DFT results

antiparallel BL SnS₂ in the AbC AcB → AbC BaC sliding transition, site letters run upward through the stack, cations lowercase and anions uppercase
functional: LDA
remark: not checked against measurements
2D elastic constant C11 of one layer: 77.5 N/m
2D elastic constant C12 of one layer: 18.6 N/m